DFT results

rSCAN gives trigonal Nb2Ru in #164 a theoretical VBM–CBM gap of 0.00 eV. HSE06 predicts that tetragonal F6Sr2Zn in #139 has a theoretical VBM–CBM gap of 6.61 eV. BLYP gives hexagonal Au3Cr in #194 (↑↑↓↓ spin order) a theoretical VBM–CBM gap of 0.00 eV. PBEsol predicts that Ba2SnIn in Cm (-3% uniaxial strain along [100]) (remark: doubtful: it relaxed to a cell whose proportions differ from the given one's by over 8%) has a theoretical VBM–CBM gap of 0.00 eV.